DFT results

We ran r²SCAN on La2Ag3GaAl4 (space group P-4m2) and found that its volume-specific absorption cross-section σ_abs/V of a small sphere in H₂O (400–700 nm) is 18 μm²/μm³ and its volume-specific absorption cross-section σ_abs/V of a small sphere in H₂O (700–1350 nm) is 6.8 μm²/μm³. When tetragonal Y2BC2 (space group No. 139) is calculated with r²SCAN, the volume-specific absorption cross-section σ_abs/V of a small sphere in H₂O (400–700 nm) is 20 μm²/μm³ and the volume-specific absorption cross-section σ_abs/V of a small sphere in H₂O (700–1350 nm) is 7.9 μm²/μm³. We ran r²SCAN on tetragonal Ta5W4Zn (space group No. 123) and found that its volume-specific absorption cross-section σ_abs/V of a small sphere in H₂O (400–700 nm) is 12 μm²/μm³ and its volume-specific absorption cross-section σ_abs/V of a small sphere in H₂O (700–1350 nm) is 4.5 μm²/μm³. We ran r²SCAN on orthorhombic Sc4NiGe8 (space group No. 25) and found that its volume-specific absorption cross-section σ_abs/V of a small sphere in H₂O (400–700 nm) is 13 μm²/μm³ and its volume-specific absorption cross-section σ_abs/V of a small sphere in H₂O (700–1350 nm) is 5.4 μm²/μm³. We ran r²SCAN on tetragonal Hf4CoP (space group No. 124) and found that its volume-specific absorption cross-section σ_abs/V of a small sphere in H₂O (400–700 nm) is 15 μm²/μm³ and its volume-specific absorption cross-section σ_abs/V of a small sphere in H₂O (700–1350 nm) is 5.0 μm²/μm³. When tetragonal YSc2Ir3 (space group No. 123) is calculated with r²SCAN, the volume-specific absorption cross-section σ_abs/V of a small sphere in H₂O (400–700 nm) is 23 μm²/μm³ and the volume-specific absorption cross-section σ_abs/V of a small sphere in H₂O (700–1350 nm) is 3.8 μm²/μm³. We ran r²SCAN on Am2Ti2O5S2 (space group I4/mmm) and found that its volume-specific absorption cross-section σ_abs/V of a small sphere in H₂O (400–700 nm) is 4.4 μm²/μm³ and its volume-specific absorption cross-section σ_abs/V of a small sphere in H₂O (700–1350 nm) is 4.7 μm²/μm³. We ran r²SCAN on tetragonal Al8Si (space group No. 139) and found that its volume-specific absorption cross-section σ_abs/V of a small sphere in H₂O (400–700 nm) is 2.9 μm²/μm³ and its volume-specific absorption cross-section σ_abs/V of a small sphere in H₂O (700–1350 nm) is 0.93 μm²/μm³. When orthorhombic CaRhGa (space group No. 62) is calculated with r²SCAN, the volume-specific absorption cross-section σ_abs/V of a small sphere in H₂O (400–700 nm) is 21 μm²/μm³ and the volume-specific absorption cross-section σ_abs/V of a small sphere in H₂O (700–1350 nm) is 5.8 μm²/μm³. We ran r²SCAN on monoclinic Ag2Zn4Ga5 (space group No. 12) and found that its volume-specific absorption cross-section σ_abs/V of a small sphere in H₂O (400–700 nm) is 6.4 μm²/μm³ and its volume-specific absorption cross-section σ_abs/V of a small sphere in H₂O (700–1350 nm) is 1.7 μm²/μm³. When tetragonal Y2MgSnN (space group No. 123) is calculated with r²SCAN, the volume-specific absorption cross-section σ_abs/V of a small sphere in H₂O (400–700 nm) is 13 μm²/μm³ and the volume-specific absorption cross-section σ_abs/V of a small sphere in H₂O (700–1350 nm) is 9.8 μm²/μm³. We ran r²SCAN+rVV10 on tetragonal Ca2Ge2Bi (space group No. 127) and found that its volume-specific absorption cross-section σ_abs/V of a small sphere in H₂O (400–700 nm) is 12 μm²/μm³ and its volume-specific absorption cross-section σ_abs/V of a small sphere in H₂O (700–1350 nm) is 8.5 μm²/μm³. We ran r²SCAN on monoclinic LaMg9Pd3 (space group No. 12) and found that its volume-specific absorption cross-section σ_abs/V of a small sphere in H₂O (400–700 nm) is 26 μm²/μm³ and its volume-specific absorption cross-section σ_abs/V of a small sphere in H₂O (700–1350 nm) is 3.6 μm²/μm³. When La4BiPSe2 (space group P2/m) is calculated with r²SCAN+rVV10, the volume-specific absorption cross-section σ_abs/V of a small sphere in H₂O (400–700 nm) is 10 μm²/μm³ and the volume-specific absorption cross-section σ_abs/V of a small sphere in H₂O (700–1350 nm) is 16 μm²/μm³. We ran r²SCAN on orthorhombic BaCuAs2 (space group No. 63) and found that its volume-specific absorption cross-section σ_abs/V of a small sphere in H₂O (400–700 nm) is 19 μm²/μm³ and its volume-specific absorption cross-section σ_abs/V of a small sphere in H₂O (700–1350 nm) is 7.8 μm²/μm³. When monoclinic LiZr5P6 (space group No. 12) is calculated with r²SCAN, the volume-specific absorption cross-section σ_abs/V of a small sphere in H₂O (400–700 nm) is 13 μm²/μm³ and the volume-specific absorption cross-section σ_abs/V of a small sphere in H₂O (700–1350 nm) is 10 μm²/μm³.